| Compound | Space group | Method | Result |
|---|---|---|---|
| tetragonal CsCoF4 | #140 | r²SCAN+U | maximum sphere-projected spin moment 3.08 μ_B; splitting between spin-up and spin-down bands averaged over the top 1 eV of filled states 0.010 eV; average spin splitting in the lowest 1 eV of unoccupied states 0.004 eV; altermagnetic stabilisation energy, min E_other − min EAM 0.3 meV per magnetic atom |
| monoclinic LiAg2US4 | #10 | r²SCAN | maximum sphere-projected spin moment 1.25 μ_B |
| Ba2YWO6 | C2/m | r²SCAN+U | maximum sphere-projected spin moment 0.42 μ_B |
| monoclinic Rb4K2Fe2O5 | #12 | r²SCAN+U | maximum sphere-projected spin moment 3.21 μ_B |
| tetragonal RaLa2MnS5 | #140 | r²SCAN+rVV10 | maximum sphere-projected spin moment 3.99 μ_B |
| V4NiRh4 | I4/mmm | r²SCAN | maximum sphere-projected spin moment 0.67 μ_B |
| orthorhombic URuS3 | #62 | r²SCAN | maximum sphere-projected spin moment 1.92 μ_B; altermagnetic stabilisation energy, min E_other − min EAM -75 meV per magnetic atom |
| monoclinic Bi2CuPdO6 | #14 | r²SCAN+U | maximum sphere-projected spin moment 0.63 μ_B; altermagnetic stabilisation energy, min E_other − min EAM -8.3 meV per magnetic atom |
| hexagonal ZrMn2 | #194 | r²SCAN | maximum sphere-projected spin moment 3.40 μ_B; altermagnetic stabilisation energy, min E_other − min EAM -72 meV per magnetic atom |
| tetragonal La2CoPdN | #123 | r²SCAN | maximum sphere-projected spin moment 1.40 μ_B |
| monoclinic MoBr2Cl2 | #12 | r²SCAN+U+rVV10 | maximum sphere-projected spin moment 1.44 μ_B |
| monoclinic LiCuF5 | #15 | r²SCAN | maximum sphere-projected spin moment 0.39 μ_B; splitting between spin-up and spin-down bands averaged over the top 1 eV of filled states 0.007 eV; average spin splitting in the lowest 1 eV of unoccupied states 0.008 eV; altermagnetic stabilisation energy, min E_other − min EAM -0.1 meV per magnetic atom |